| Crystal | Space group | Case | Method | Remark | Electron affinity [eV] |
|---|---|---|---|---|---|
| ordered Cd0.8Zn0.2S0.6Se0.4 | Cm, no. 8 | (0 1 0) slab, thickness t = 6.2 Å | DFT (PBEsol) | - | 4.06 |
| In2SnTeO8 | Cmmm, no. 65 | (0 1 0) slab, thickness t = 10.5 Å | HSE06 hybrid DFT | - | 5.83 |
| AgHS | Aem2 | sheet, 1 layer | MGGAC | - | 3.52 |
| Tl2Se3 | C2/c, no. 15 | (0 1 0) slab, thickness t = 9.4 Å | DFT (PBEsol) | - | 4.06 |
| BaZrWN4 | P2_1/m, no. 11 | (1 1 0) slab, thickness t = 8.0 Å | r2SCAN meta-GGA | doubtful: the cells may differ in a second way, such as a distortion that only some of them made, so their differences needn't come from the stated change | 1.70 |
| ordered Rb0.5Li0.5Cl | P4/nmm, no. 129 | (1 0 0) slab, thickness t = 9.4 Å | r²SCAN+rVV10 | - | 1.06 |
| MgHgSe2 | Cm | (010) surface, 8.6 Å film | HSE03 | - | 4.17 |
| Tl2ReCl2Br4 | C2/m, no. 12 | (0 0 1) slab, thickness t = 11.8 Å | SCAN+rVV10 | not the ground state | 4.67 |
| ordered In0.4Ga0.6As0.2Sb0.8 | Imm2, no. 44 | (0 1 0) slab, thickness t = 8.8 Å | HSE06 hybrid DFT | - | 3.96 |
| GaAl3N3As | P3m1, no. 156 | (11-20) slab, thickness t = 4.9 Å | v2-sregTM | - | 4.01 |
| Al4NP3 | R3m, no. 160 | (11-20) slab, thickness t = 3.7 Å | DFT-LDA | - | 3.88 |
| hexagonal perovskite CsVCl3 | - | (11-20) slab, thickness t = 7.2 Å | HSE06 hybrid DFT | not the ground state | 1.69 |
| Rb3AuI2 | I4/mmm, no. 139 | (1 0 0) slab, thickness t = 5.1 Å | HSE06 hybrid DFT | - | 1.60 |
| Cu2SnCl6 | R-3, no. 148 | 2D slab, number of layers: 1 | vdW-DF-cx | - | 5.24 |
| La2ZnTiO6 | P21/c | (010) surface, 11.2 Å film | r²SCAN+rVV10 | - | 2.68 |
| ordered AgGaS0.5Se1.5 | C2, no. 5 | (1 0 0) slab, thickness t = 16.3 Å | GAM | - | 4.72 |
| RbTl2F7 | Cmmm | (100) surface, 10.3 Å film | DFT (PBEsol) | - | 6.43 |
| ZrMoN2 | P31m, no. 157 | (10-10) slab, thickness t = 10.6 Å | HISS | - | 3.13 |
| Fr2SnI4 | I4/mmm, no. 139 | (1 0 0) slab, thickness t = 6.1 Å | HISS | - | 2.81 |
| ordered CdS0.2Se0.8 | I-4m2, no. 119 | (1 0 0) slab, thickness t = 8.5 Å | HISS | - | 3.98 |
| alpha-Li2O | - | (3 1 1) slab, thickness t = 9.7 Å | HSE06 hybrid DFT | - | 1.20 |
| ZrSeTe | P6_3mc, no. 186 | 2D slab, number of layers: 1 | r²SCAN+D3(BJ) | - | 4.88 |
| YFeF6 | C2/m, no. 12 | (1 0 0) slab, thickness t = 5.2 Å | HSE06 hybrid DFT | - | 6.02 |
| Sc2CF2 | - | 2D slab | DFT-LDA | - | 4.35 |
| Pb4S2SeTe | R-3m | (10-10) surface, 3.7 Å film | HSE06 hybrid DFT | - | 3.61 |
| Ag2Au2AsF | Fdd2, no. 43 | (0 1 0) slab, thickness t = 3.6 Å | GAM | - | 3.67 |
| ordered ZrSe1.5Te0.5 | Cc, no. 9 | 2D slab, 2 monolayers | r²SCAN+rVV10 | - | 5.14 |
| HgGeSe | Pmn21 | (100) surface, 9.7 Å film | HSE06 hybrid DFT | - | 4.12 |
| CsZnI3 | C2/m, no. 12 | (1 1 0) slab, thickness t = 8.2 Å | DFT-LDA | - | 2.04 |
| rutile MgF2 | - | (0 0 1) slab, thickness t = 13.8 Å | HSE12 | - | 1.18 |
| SrO4Cl2 | - | 2D slab | DFT-LDA | - | 2.22 |
| Rb2PBr5 | - | film with its surfaces parallel to the (100) planes, thickness ≈ 12 Å, indices referred to the ordered cell | HSE06 hybrid DFT | - | 3.19 |